First-principles data

Si on Ga's site near the interface of amorphous SiO2 on amorphous InGaZnO4, 3.0 Å into the amorphous InGaZnO4 from interface 2, at a site bonded to 4 O, Fermi level at the VBM of amorphous InGaZnO4, against Si and α-Ga / r²SCAN (remark: one site in one model; not checked against measurements) / formation energy (charge +1): -4.38 eV
AlClI₃ adsorbed on the Al-terminated NiAl(100) surface / optB88-vdW//rev-vdW-DF2 (remark: the same calculation in rev-vdW-DF2 missed its lab check; an adsorbate has partly split; some starts fell apart, so it may be short-lived) / formation energy (against Al(s), HCl(g), HI(g) and H2(g)): -8.31 eV
CH₂C(CH₂)NC/SiCl-covered δ-Ni₂Si(100) (b < a < c, Ni-terminated, 8.6 SiCl/nm²), slab area 1.05 × 10⁻¹⁴ cm² per cell / optB88-vdW//rev-vdW-DF2 (remark: the same calculation in rev-vdW-DF2 missed its lab check on clean surfaces; the layer has a lower arrangement that the search missed) / formation energy (against CH4(g), NH3(g) and H2(g)): 7.98 eV
an O vacancy near the interface of SiO2 on the polar faces of 4H-SiC (model 3), 5.3 Å into the amorphous SiO2 from interface 1, the Si face, (0001), of 4H-SiC against SiO2, at a site bonded to 2 Si, Fermi level at the VBM of 4H-SiC, against O2 molecules / r²SCAN (remark: one site in one model; not checked against measurements) / formation energy (charge +1): 6.49 eV / formation energy (charge 0): 6.02 eV
Pt(cyclo[CH₂CH₂CHCHCH₂CHCHCH])/Pt(111) / rev-vdW-DF2 (remark: this method missed its lab check) / formation energy (against Pt(s), CH4(g) and H2(g)): 6.74 eV
SiH₂I on Si-terminated C54 TiSi₂(111) with 5.9 preadsorbed I atoms per nm², slab area 1.36 × 10⁻¹⁴ cm² per cell / RPBE//rev-vdW-DF2 (remark: the same calculation in rev-vdW-DF2 missed its lab check on clean surfaces; the layer has a lower arrangement that the search missed) / formation energy (against SiH4(g), HI(g) and H2(g)): 0.24 eV / change in adsorption energy from the clean surface (positive if weaker): 1.03 eV
near-interface V_Ga at SiO₂/GaN(11̄00), 6.2 Å into the GaN from interface 2, at a site bonded to 4 N, Fermi level at the VBM of GaN, against α-Ga / r²SCAN (remark: one site in one model; the defect moves or rebonds away from this site; not checked against measurements) / formation energy (charge +3): 7.22 eV / formation energy (charge +2): 7.27 eV
fluorine substituting for oxygen in amorphous InGaZnO₄, oxygen position formerly bound to gallium (1.83 Å) and zinc (1.93, 1.96 Å), electron chemical potential at the CBM, atomic references ½F₂ and ½O₂ / HISS (remark: a learned potential made the glass; not checked against measurements; one site in one model; includes a lasting rearrangement of the glass) / formation energy (charge +1): -1.06 eV
IrF_ad on the IrAl(110) facet terminated by both Al and Ir in the presence of 15.6 preadsorbed aluminum atoms per nm², slab area 1.02 × 10⁻¹⁴ cm² per cell / RPBE//rev-vdW-DF2 (remark: the same calculation in rev-vdW-DF2 missed its lab check on clean surfaces) / formation energy (against Ir(s), HF(g) and H2(g)): -0.90 eV / change in adsorption energy from the clean surface (positive if weaker): -1.76 eV
Hf(CH3O)(MeCp)2(NH3) adsorbed on Hf/N-terminated HfN(100) / r2SCAN+rVV10//rev-vdW-DF2 (remark: the same calculation in rev-vdW-DF2 missed its lab check) / formation energy (against Hf(s), CH4(g), H2O(g), NH3(g) and H2(g)): 9.49 eV
interstitial B near the interface of HfO2/SiO2 on Si(001) (model 2), 0.0 Å into the amorphous SiO2 from interface 3, the second interface of SiO2 with HfO2, bonded to 2 O at charge +3, bonded to 2 Hf + 1 O at charge -1, Fermi level at the VBM of Si, against α-rhombohedral B / r²SCAN (remark: one site in one model; includes a wider rearrangement of the stack; not converged with the cell's size; its depth differs with its charge; not checked against measurements) / formation energy (charge +3): 2.45 eV
H interstitial near the amorphous SiO₂/monolayer MoS₂ interface, 0.4 Å into the monolayer MoS2 from interface 2, bonded to 1 O at charge +1, bonded to 1 S at charge -1, Fermi level at the VBM of monolayer MoS2, against H2 molecules / HSE06+D3(BJ) (remark: one site in one model; not checked against measurements) / formation energy (charge +1): -0.67 eV / formation energy (charge 0): 1.40 eV / formation energy (charge -1): 3.28 eV